## two-atom system of uncharged Cu and Br in free space, lowest electronic state found, relative to the separate atoms
scalar-relativistic LDA results
remark: not checked against measurements
interaction energy at a separation of 0.6 Å: 892.4 eV
interaction energy at a separation of 0.7 Å: 520.6 eV
interaction energy at a separation of 0.8 Å: 291.6 eV
interaction energy at a separation of 0.9 Å: 166.4 eV
interaction energy at a separation of 1 Å: 97.97 eV
interaction energy at a separation of 1.1 Å: 58.75 eV

## an isolated pair of neutral O and Lu atoms, lowest electronic state found, relative to the separate atoms
scalar-relativistic r2SCAN results
remark: not checked against measurements
interaction energy at a separation of 0.5 Å: 831.1 eV
interaction energy at a separation of 0.6 Å: 453.2 eV
interaction energy at a separation of 0.7 Å: 250.1 eV
interaction energy at a separation of 0.8 Å: 138.8 eV
interaction energy at a separation of 0.9 Å: 77.28 eV
interaction energy at a separation of 1 Å: 42.70 eV

## two-atom system of uncharged Kr and Bi in free space, lowest electronic state found, relative to the separate atoms
scalar-relativistic r2SCAN results
remark: not checked against measurements
interaction energy at a separation of 0.35 Å: 10197.0 eV
interaction energy at a separation of 0.4 Å: 7048.8 eV
interaction energy at a separation of 0.45 Å: 4964.5 eV
interaction energy at a separation of 0.5 Å: 3548.1 eV
interaction energy at a separation of 0.6 Å: 1943.2 eV
interaction energy at a separation of 0.7 Å: 1147.8 eV

## two-atom system of uncharged Sr and Re in free space, lowest electronic state found, relative to the separate atoms
scalar-relativistic r2SCAN results
remark: not checked against measurements; lacks spin-orbit coupling, which matters here
interaction energy at a separation of 1.8 Å: 5.428 eV
interaction energy at a separation of 2 Å: 1.573 eV
interaction energy at a separation of 2.2 Å: 0.080 eV
interaction energy at a separation of 2.4 Å: -0.498 eV
interaction energy at a separation of 2.6 Å: -0.609 eV

## two-atom system of uncharged Ag and Cs in free space, lowest electronic state found, relative to the separate atoms
scalar-relativistic ωB97M-V results
remark: not checked against measurements
interaction energy at a separation of 0.8 Å: 722.0 eV
interaction energy at a separation of 0.9 Å: 459.1 eV
interaction energy at a separation of 1 Å: 289.2 eV
interaction energy at a separation of 1.1 Å: 183.2 eV
interaction energy at a separation of 1.2 Å: 117.6 eV
interaction energy at a separation of 1.3 Å: 76.69 eV

## two-atom system of uncharged Ni and Zn in free space, lowest electronic state found, relative to the separate atoms
scalar-relativistic MP2 results
remark: not checked against measurements
interaction energy at a separation of 0.7 Å: 412.9 eV
interaction energy at a separation of 0.8 Å: 249.1 eV
interaction energy at a separation of 0.9 Å: 149.5 eV
interaction energy at a separation of 1 Å: 91.45 eV
interaction energy at a separation of 1.1 Å: 56.38 eV
interaction energy at a separation of 1.2 Å: 34.89 eV

## two-atom system of uncharged Kr and Hf in free space, lowest electronic state found, relative to the separate atoms
scalar-relativistic Hartree-Fock results
remark: not checked against measurements; lacks spin-orbit coupling, which matters here
interaction energy at a separation of 3 Å: 0.595 eV
interaction energy at a separation of 3.25 Å: 0.386 eV
interaction energy at a separation of 3.5 Å: 0.248 eV

## an isolated pair of neutral Sr and Y atoms, lowest electronic state found, relative to the separate atoms
scalar-relativistic LDA results
remark: not checked against measurements
interaction energy at a separation of 2.2 Å: 1.978 eV
interaction energy at a separation of 2.4 Å: 0.772 eV
interaction energy at a separation of 2.6 Å: 0.145 eV
interaction energy at a separation of 2.8 Å: -0.267 eV
interaction energy at a separation of 3 Å: -0.503 eV

## an isolated pair of neutral Cu atoms, lowest electronic state found, relative to the separate atoms
scalar-relativistic Hartree-Fock results
remark: not checked against measurements
interaction energy at a separation of 2 Å: 0.571 eV

## two-atom system of uncharged Rb and Pb in free space, lowest electronic state found, relative to the separate atoms
scalar-relativistic CCSD(T) results
remark: not checked against measurements; lacks spin-orbit coupling, which matters here
interaction energy at a separation of 1.8 Å: 15.13 eV
interaction energy at a separation of 2 Å: 7.735 eV
interaction energy at a separation of 2.2 Å: 3.912 eV
interaction energy at a separation of 2.4 Å: 1.720 eV
interaction energy at a separation of 2.6 Å: 0.289 eV
interaction energy at a separation of 2.8 Å: -0.525 eV

## an isolated pair of neutral Br and Rb atoms, lowest electronic state found, relative to the separate atoms
scalar-relativistic ωB97M-V results
remark: not checked against measurements
interaction energy at a separation of 1.3 Å: 57.59 eV
interaction energy at a separation of 1.4 Å: 40.56 eV
interaction energy at a separation of 1.5 Å: 29.25 eV
interaction energy at a separation of 1.6 Å: 20.86 eV
interaction energy at a separation of 1.8 Å: 9.203 eV
interaction energy at a separation of 2 Å: 2.697 eV

## two-atom system of uncharged Mg and Xe in free space, lowest electronic state found, relative to the separate atoms
scalar-relativistic ωB97M-V results
remark: not checked against measurements
interaction energy at a separation of 1.1 Å: 84.93 eV
interaction energy at a separation of 1.2 Å: 60.98 eV
interaction energy at a separation of 1.3 Å: 44.58 eV
interaction energy at a separation of 1.4 Å: 32.80 eV
interaction energy at a separation of 1.5 Å: 24.12 eV
interaction energy at a separation of 1.6 Å: 17.72 eV

## two-atom system of uncharged B and Ta in free space, lowest electronic state found, relative to the separate atoms
scalar-relativistic CCSD(T) results
remark: not checked against measurements; lacks spin-orbit coupling, which matters here
interaction energy at a separation of 1.5 Å: 0.970 eV
interaction energy at a separation of 1.6 Å: -0.765 eV
interaction energy at a separation of 1.8 Å: -2.226 eV

## two-atom system of uncharged Al and In in free space, lowest electronic state found, relative to the separate atoms
scalar-relativistic ωB97M-V results
remark: not checked against measurements
interaction energy at a separation of 1.8 Å: 3.990 eV
interaction energy at a separation of 2 Å: 1.118 eV
interaction energy at a separation of 2.2 Å: -0.283 eV
interaction energy at a separation of 2.4 Å: -0.882 eV

## an isolated pair of neutral Li and Ge atoms, lowest electronic state found, relative to the separate atoms
scalar-relativistic PBE0 results
remark: not checked against measurements
interaction energy at a separation of 0.7 Å: 79.07 eV
interaction energy at a separation of 0.8 Å: 48.77 eV
interaction energy at a separation of 0.9 Å: 31.33 eV
interaction energy at a separation of 1 Å: 20.90 eV
interaction energy at a separation of 1.1 Å: 14.34 eV
interaction energy at a separation of 1.2 Å: 9.998 eV

## an isolated pair of neutral Ru and Pd atoms, lowest electronic state found, relative to the separate atoms
scalar-relativistic Hartree-Fock results
remark: not checked against measurements
interaction energy at a separation of 0.35 Å: 8120.9 eV
interaction energy at a separation of 0.4 Å: 5565.8 eV
interaction energy at a separation of 0.45 Å: 3956.3 eV
interaction energy at a separation of 0.5 Å: 2910.3 eV
interaction energy at a separation of 0.6 Å: 1663.7 eV
interaction energy at a separation of 0.7 Å: 968.3 eV

## two-atom system of uncharged Mg and Pb in free space, lowest electronic state found, relative to the separate atoms
scalar-relativistic MP2 results
remark: not checked against measurements; lacks spin-orbit coupling, which matters here
interaction energy at a separation of 1.6 Å: 12.36 eV
interaction energy at a separation of 1.8 Å: 5.815 eV
interaction energy at a separation of 2 Å: 2.421 eV
interaction energy at a separation of 2.2 Å: 0.670 eV
interaction energy at a separation of 2.4 Å: -0.180 eV
interaction energy at a separation of 2.6 Å: -0.533 eV

## two-atom system of uncharged C and Ne in free space, lowest electronic state found, relative to the separate atoms
scalar-relativistic Hartree-Fock results
remark: not checked against measurements
interaction energy at a separation of 2.2 Å: 0.209 eV
interaction energy at a separation of 2.4 Å: 0.100 eV

## an isolated pair of neutral F and Ru atoms, lowest electronic state found, relative to the separate atoms
scalar-relativistic PBE0 results
remark: not checked against measurements
interaction energy at a separation of 0.5 Å: 789.9 eV
interaction energy at a separation of 0.6 Å: 425.3 eV
interaction energy at a separation of 0.7 Å: 233.0 eV
interaction energy at a separation of 0.8 Å: 132.9 eV
interaction energy at a separation of 0.9 Å: 78.56 eV
interaction energy at a separation of 1 Å: 46.87 eV

## two-atom system of uncharged Mg and Tl in free space, lowest electronic state found, relative to the separate atoms
scalar-relativistic ωB97M-V results
remark: not checked against measurements
interaction energy at a separation of 0.25 Å: 9197.6 eV
interaction energy at a separation of 0.3 Å: 5909.7 eV
interaction energy at a separation of 0.35 Å: 3992.4 eV
interaction energy at a separation of 0.4 Å: 2796.9 eV
interaction energy at a separation of 0.45 Å: 2004.0 eV
interaction energy at a separation of 0.5 Å: 1459.1 eV

## system of two uncharged F atoms in free space, lowest electronic state found, relative to the separate atoms
scalar-relativistic CCSD(T) results
remark: not checked against measurements
interaction energy at a separation of 0.8 Å: 28.73 eV
interaction energy at a separation of 0.9 Å: 13.77 eV
interaction energy at a separation of 1 Å: 5.797 eV
interaction energy at a separation of 1.1 Å: 1.633 eV
interaction energy at a separation of 1.2 Å: -0.429 eV
interaction energy at a separation of 1.3 Å: -1.323 eV

## an isolated pair of neutral Si and Cr atoms, lowest electronic state found, relative to the separate atoms
scalar-relativistic r2SCAN results
remark: not checked against measurements
interaction energy at a separation of 0.45 Å: 957.5 eV
interaction energy at a separation of 0.5 Å: 710.7 eV
interaction energy at a separation of 0.6 Å: 420.5 eV
interaction energy at a separation of 0.7 Å: 267.1 eV
interaction energy at a separation of 0.8 Å: 169.9 eV
interaction energy at a separation of 0.9 Å: 103.8 eV

## two-atom system of uncharged Zn and Hf in free space, lowest electronic state found, relative to the separate atoms
scalar-relativistic CCSD(T) results
remark: not checked against measurements; lacks spin-orbit coupling, which matters here; less sure, as one determinant describes the pair poorly
interaction energy at a separation of 1.8 Å: 5.994 eV
interaction energy at a separation of 2 Å: 2.653 eV
interaction energy at a separation of 2.2 Å: 0.952 eV

## two-atom system of uncharged He and Cu in free space, lowest electronic state found, relative to the separate atoms
scalar-relativistic PBE0 results
remark: not checked against measurements
interaction energy at a separation of 0.6 Å: 70.27 eV
interaction energy at a separation of 0.7 Å: 41.54 eV
interaction energy at a separation of 0.8 Å: 24.66 eV
interaction energy at a separation of 0.9 Å: 14.62 eV
interaction energy at a separation of 1 Å: 8.704 eV
interaction energy at a separation of 1.1 Å: 5.245 eV

## two-atom system of uncharged As and Sr in free space, lowest electronic state found, relative to the separate atoms
scalar-relativistic MP2 results
remark: not checked against measurements
interaction energy at a separation of 0.4 Å: 3786.1 eV
interaction energy at a separation of 0.45 Å: 2702.5 eV
interaction energy at a separation of 0.5 Å: 1997.9 eV
interaction energy at a separation of 0.6 Å: 1106.9 eV
interaction energy at a separation of 0.7 Å: 622.0 eV
interaction energy at a separation of 0.8 Å: 376.0 eV

## an isolated pair of neutral V and Pb atoms, lowest electronic state found, relative to the separate atoms
scalar-relativistic MP2 results
remark: not checked against measurements; lacks spin-orbit coupling, which matters here
interaction energy at a separation of 1.8 Å: 6.780 eV
interaction energy at a separation of 2 Å: 1.121 eV
interaction energy at a separation of 2.2 Å: 0.122 eV
interaction energy at a separation of 2.4 Å: -0.857 eV

## two-atom system of uncharged Be and Kr in free space, lowest electronic state found, relative to the separate atoms
scalar-relativistic CCSD(T) results
remark: not checked against measurements
interaction energy at a separation of 0.1 Å: 10008.6 eV
interaction energy at a separation of 0.125 Å: 6931.7 eV
interaction energy at a separation of 0.15 Å: 5010.5 eV
interaction energy at a separation of 0.2 Å: 2873.6 eV
interaction energy at a separation of 0.25 Å: 1825.3 eV
interaction energy at a separation of 0.3 Å: 1254.5 eV

## an isolated pair of neutral Br and W atoms, lowest electronic state found, relative to the separate atoms
scalar-relativistic PBE0 results
remark: not checked against measurements; lacks spin-orbit coupling, which matters here
interaction energy at a separation of 1.1 Å: 132.9 eV
interaction energy at a separation of 1.2 Å: 86.37 eV
interaction energy at a separation of 1.3 Å: 55.23 eV
interaction energy at a separation of 1.4 Å: 35.09 eV
interaction energy at a separation of 1.5 Å: 21.80 eV
interaction energy at a separation of 1.6 Å: 12.80 eV

## two-atom system of uncharged Lu and Tl in free space, lowest electronic state found, relative to the separate atoms
scalar-relativistic ωB97M-V results
remark: not checked against measurements
interaction energy at a separation of 1 Å: 319.9 eV
interaction energy at a separation of 1.1 Å: 204.0 eV

## an isolated pair of neutral Ne and S atoms, lowest electronic state found, relative to the separate atoms
scalar-relativistic Hartree-Fock results
remark: not checked against measurements
interaction energy at a separation of 1.4 Å: 7.312 eV
interaction energy at a separation of 1.5 Å: 5.589 eV
interaction energy at a separation of 1.6 Å: 4.475 eV
interaction energy at a separation of 1.8 Å: 2.971 eV
interaction energy at a separation of 2 Å: 1.560 eV
interaction energy at a separation of 2.2 Å: 0.801 eV

## two-atom system of uncharged Sr and Pd in free space, lowest electronic state found, relative to the separate atoms
scalar-relativistic ωB97M-V results
remark: not checked against measurements
interaction energy at a separation of 0.7 Å: 866.6 eV
interaction energy at a separation of 0.8 Å: 526.4 eV
interaction energy at a separation of 0.9 Å: 316.8 eV
interaction energy at a separation of 1 Å: 192.5 eV
interaction energy at a separation of 1.1 Å: 119.2 eV
interaction energy at a separation of 1.2 Å: 74.72 eV

## an isolated pair of neutral Li and B atoms, lowest electronic state found, relative to the separate atoms
scalar-relativistic Hartree-Fock results
remark: not checked against measurements
interaction energy at a separation of 0.6 Å: 36.48 eV
interaction energy at a separation of 0.7 Å: 23.83 eV
interaction energy at a separation of 0.8 Å: 16.60 eV
interaction energy at a separation of 0.9 Å: 11.97 eV
interaction energy at a separation of 1 Å: 8.672 eV
interaction energy at a separation of 1.1 Å: 6.163 eV